BaZnBiSb in I4/mmm; r²SCAN-L (remark: doubtful: it includes the strain energy of another functional's geometry); ΔH$_{f}$ -0.67 eV/atom
Hf$_{4}$N$_{2}$AsS in P$\bar{6}$m2, hexagonal; MACE-MPA-0 (machine-learned potential); ΔH$_{f}$ -1.40 eV/atom
Ti$_{2}$MoSeTe$_{5}$ in Cm, monoclinic; PET-OMat-S (machine-learned potential) (remark: doubtful: it includes the strain energy of another functional's geometry); ΔH$_{f}$ -0.51 eV/atom
Sn$_{2}$PbCdTe$_{4}$ in Cmmm, orthorhombic; PBEsol; ΔH$_{f}$ -0.30 eV/atom
RuAgCo in Pmm2, orthorhombic; r²SCAN-L (remark: doubtful: it includes the strain energy of another functional's geometry); ΔH$_{f}$ 0.43 eV/atom
RhCu7 in Fm-3m; GAM; ΔH$_{f}$ 0.00 eV/atom
PtCu2Al3 in P-3m1; RPA@r²SCAN; ΔH$_{f}$ -0.50 eV/atom
RbAuTeSe$_{2}$ in C2/c, monoclinic; PET-OMat-S+D3(BJ) (machine-learned potential); ΔH$_{f}$ -0.44 eV/atom
V2Fe2Co3 in R3m; SevenNet-0 (machine-learned potential); ΔH$_{f}$ -0.03 eV/atom
BaHfP2 in R-3m; r²SCAN+SOC; ΔH$_{f}$ -1.32 eV/atom
ordered Zr$_{2}$AuZn$_{0.75}$Hg$_{0.25}$ in Immm, orthorhombic; MACE-MPA-0 (machine-learned potential); ΔH$_{f}$ -0.36 eV/atom
Ti$_{2}$FeCu$_{9}$ in P4/mmm, tetragonal; optPBE-vdW (remark: doubtful: it includes the strain energy of another functional's geometry); ΔH$_{f}$ 0.17 eV/atom
ordered Cs$_{0.5}$Rb$_{0.5}$MgBi in P4mm, tetragonal; PET-MAD-S 1.6 (machine-learned potential); ΔH$_{f}$ -0.63 eV/atom
ordered PbS$_{0.75}$Te$_{0.25}$ in Cmmm, orthorhombic; PBEsol; ΔH$_{f}$ -0.47 eV/atom
Nb$_{3}$Mo$_{3}$Ni$_{2}$ in P4mm, tetragonal; PBEsol; ΔH$_{f}$ 0.04 eV/atom
LaOsSbO$_{6}$ in P312, trigonal; LDA (remark: doubtful: it includes the strain energy of another functional's geometry); ΔH$_{f}$ -2.15 eV/atom